First-principles data

| Compound | Symmetry | System | Theory | Result |
|---|---|---|---|---|
| WNi2Si2 | I4/mmm | - | LDA | calculated E_g 0.0 eV |
| Mg3ZnGe8O20 | Pm | - | PBEsol | effective mass of electrons 0.29 mₑ |
| Nb8Re | I4/mmm | - | GFN1-xTB (tight binding) | compression modulus 100 GPa |
| lanthanum stannate pyrochlore | - | -3% uniaxial strain along [001] | r2SCAN | atomic volume 14 Å^3/atom |